Q: What does r²SCAN give for a Si dangling bond (backed by two Si and one O) near the interface of HfO2/SiO2 on Si(001) (0.6 Å into the Si from interface 1, the upper (001) face of Si against SiO2, total charge +1, reaction: Si-H → bare Si + H in a nearby bond) (remark: one path at one site in one model; the products have a lower arrangement; only H's modes are counted; the same calculation in HSE06 missed its lab check)?
A: The ZPE(TS) − ZPE(initial state), H isotope is -0.070 eV, the zero-point energy of the transition state minus that of the reactant state, with deuterium is -0.049 eV, the ΔE_ZPE,rev (H) is -0.068 eV, the ZPE correction to the reverse activation energy (D) is -0.048 eV, the ZPE correction to the reaction energy (H) is -0.002 eV and the change in reaction energy due to zero-point energy, deuterated is -0.001 eV.